dissociation of adsorbed RhF₆ into adsorbed RhF₅ and F on O-precovered Rh(111) (9.9 O atoms per nm²), periodic surface cell of 1.01 square nanometres by r²SCAN+rVV10//rev-vdW-DF2 (remark: the same calculation in rev-vdW-DF2 missed its lab check on clean surfaces' barriers; the barrier may be too high, as the path starts above the reactants' lowest state; the energy of spin polarization is rev-vdW-DF2's; the layer rearranges into a higher form than its reference, and a lower one may exist; the search may have missed a lower arrangement of the layer; no saddle was found on the path; the slab's lower magnetic state isn't used; it binds differently on the clean surface) → change in peak energy of the proposed reaction pathway from the clean surface, both referenced to the gas phase 2.78 eV
amorphous In-Ga-Zn oxide (In:Ga:Zn = 5:1:6), O atom (bonded to 1 In and 3 Zn; 3.08 Å from the defect) at an O vacancy with one H 3.7 Å away (charge -1; as H on metal; the missing O was bonded to 2 In and 2 Zn; the metals nearest to the vacant site are Zn at 1.8 Å, In at 2.0 Å, Zn at 2.3 Å, In at 2.7 Å and In at 3.4 Å) by DFT-r2SCAN (remark: not checked against measurements; a learned potential made the glass; it may ionize in a larger cell; metals trap two of the electrons, and in HSE06 such forms are almost never as stable as charge +1; without the cell's charged background, about 0.2 eV higher per unit of positive charge; with the core hole its sign may differ) → initial-state O 1s core-level binding energy shift relative to the O average in the defect-free film 0.20 eV, initial-state contribution to the O 1s binding energy shift, referenced to the same atom with no defect present -0.08 eV
near-interfacial V_O center in the SiO₂ (amorphous)/β-Ga₂O₃(2̄01) stack, 6.1 Å into the β-Ga2O3 from interface 1, total charge 0, reaction: the O vacancy + H2 → 2 H on its cations by HISS (remark: one path at one site in one model; the H2 is bound to the site; not checked against measurements) → E_IS − E(site⁰) − E(H₂, gas) 2.55 eV, apparent reaction barrier measured from the isolated neutral site and gaseous H₂ 2.61 eV, formation energy of the final state from the neutral site and gas-phase H₂ 0.56 eV
the reaction TiCpCl3* → Ti(cyclo[CCHCHCHCH])Cl3* + H* on Al-terminated γ-TiAl(110) precovered with 6.6 H per nm², 1.37 nm² cell by harmonic transition-state theory on optB88-vdW//rev-vdW-DF2 (remark: the same calculation in rev-vdW-DF2 missed its lab check on clean surfaces' barriers; the layer has a lower arrangement that the search missed; counts from the reactant's rearranged layer; the top may be too high, as its layer is in a higher form than the reactant's; may be too fast, as any rise to the separated fragments isn't counted) → decadic logarithm of the reactive sticking coefficient at 300 °C in the absence of blocking by the layer -0.1